compound, space group, case, theory, enthalpy of formation [eV atom⁻¹], observed
Ag4 In3 Na2, P3̄m1, -, r²SCAN, -0.08, -
C2 Si1 Zr3, P6₃/mmc, -, r²SCAN, -0.92, -
KNiSbO4, Cm, -, r2SCAN+U, -1.65, -
Ga1 O4 Sc1 Zn1, R3m, -, HSE, -2.47, -
Ca3 Ga2 O6, P2₁/c, -, HSE, -2.50, -
Ca1 I1 O6 Y1, P3̄1c, -, r²SCAN, -2.06, -
ErInTe2, R-3m, -, r²SCAN, -1.13, -
ZnNiSi2O6, C2/c, -, HSE, -2.35, -
La1 Rh1 Sn1, P6̄2m, -, r²SCAN, -0.94, -
Mg1 O3 Pt1, R3̄, -, r²SCAN, -1.58, -
B2 Ru1 Sc1, Pnma, -, r²SCAN, -0.76, -
Ca2 Ge2 Mn1 O7, P4̄2₁m, -, HSE, -2.27, -
Ni2 Te3 Ti1, P2₁/m, -, r2SCAN+rVV10, -0.51, -
Ni5SbTe2, I4/mmm, -, GGA-PBEsol, -0.22, -
Cs1 S3 Sc1 Zn1, Cmcm, -, r2SCAN+rVV10, -1.70, -
Ba1 Ge7 N10, Pc, -, HSE, -0.20, -
O6 Sb1 Sc1 Sr2, P2₁/c, -, HSE, -2.78, -
Au2 In1 Mg3, Pmc2₁, -, r²SCAN, -0.46, -
O12 Y4 Zr3, P1̄, -, r²SCAN, -3.84, -
Cu1 Pd1 Sr1, Pnma, -, r²SCAN, -0.34, -
HoCoGa3Ge, I4mm, -, GGA-PBEsol, -0.54, -
Au1 La1 Mg1 P2, P3m1, -, r²SCAN, -1.07, -
Li1 Pt7, Fm3̄m, -, GGA-PBEsol, -0.24, -
Fe5 Ga3 Si2, Cmcm, -, r²SCAN, -0.13, -
Ge2 O6 Zr1, Pbcn, -, r2SCAN+rVV10, -2.52, -
β-Sn, I41/amd, no spin, r2SCAN+rVV10, 0.07, "Sn (gray, Fd-3m): formation enthalpy -2.1 kJ/mol (298 K, relative to white Sn)"
As1 Cs1 Te2, P2₁/c, -, r2SCAN+rVV10, -0.56, -
Co6 Ge2 Si1, Amm2, -, r²SCAN, -0.05, -
La2AuSb4, P-4m2, -, r2SCAN+rVV10, -0.94, -
C3 La2 N6, C2/c, -, r2SCAN+rVV10, -0.94, C3 La2 N6 (phase not stated): formation enthalpy -229 kcal/mol (298 K)
Mg2 Te3 Zn1, Cc, -, r2SCANh, -0.93, -
Ag1 Hg2 In1 S4, Cm, -, r²SCAN, -0.37, -